First-principles data

LaY2AlO6 [R3] | revTPSS (remark: doubtful: it includes the strain energy of another functional's geometry) | formation energy -3.28 eV per atom
O8 Ti3 V1 [#65], neutral O vacancy (site 2 of 3), simulation box of 24 atoms | PBEsol | mean outward shift of the defect site's first shell of neighbours 0.318 Å | largest shift of a host atom 0.366 Å
B2 RuZr [Pm-3m], (110) surface, 13.7 Å film | PBEsol | work function 4.24 eV
Ge1 O4 Zr1(1 0 0) surface [#119], thickness t = 5.7 Å | rigid-ion Morse (force field) | surface energy 1.81 J/m²
Cs2SnI3Cl3 [Fmm2] | PET-OMat-S (machine-learned potential) | formation energy -1.37 eV per atom
Mo1 Re1 S4 [#6], 2D sheet, 2L | rev-vdW-DF2 | cleavage energy 0.42 J/m²
Al1 W2 [#69] | PBEsol | lattice constant a 3.152 Å | lattice constant b 4.476 Å | lattice constant c 13.05 Å | density 14.24 g/cm³ | mean distance to the nearest neighbour 2.679 Å | shortest distance between two atoms 2.679 Å
Cl1 Mg2 P1(11-20) surface [#156], thickness t = 5.9 Å | PET-MAD-S 1.6 (machine-learned potential) | surface energy 0.75 J/m²
ordered Hf$_{0.5}$Zr$_{0.5}$N(0 0 1) surface [#59], thickness t = 16.5 Å | r²SCAN (remark: doubtful: it includes the strain energy of another functional's geometry) | surface energy 2.18 J/m²
orthorhombic IrSi(1 0 0) surface, thickness t = 11.1 Å | PBEsol | density of states within about 0.2 eV of the Fermi level 0.626 states/eV per atom
Sn2S3Se [Cm], sheet, 2 layers | HSE06@PBE | computed band gap 1.69 eV
CuAlCr4S8 [I-4m2], Sn substituting for Cr, 1 in 8 | PBE | lattice constant a 7.106 Å | lattice constant c 10.04 Å | mean distance from the doped site to its 6 nearest neighbours 2.611 Å | change in volume per atom 2.430 %
D019 NbCo$_3$ | rSCAN | density of states within about 0.2 eV of the Fermi level 0.848 states/eV per atom
SnSi5C6 [P3m1], neutral Si vacancy (site 1 of 5), 36-atom cell, from the pure elements | MACE-MPA-0 (machine-learned potential) | formation energy 5.61 eV
Al2 La1 O6 Y1 [#155], Bi-for-Y substitution, 1 out of 4 | PBE | substitution energy 6.11 eV
Ba1 Ge2 Mg1 O8 Sr2 [#164], N-for-O substitution (2-fold site), 1 out of 16 | r²SCAN+rVV10 | net spin moment of the cell 1 μB | largest spin moment on one atom 0.592 μB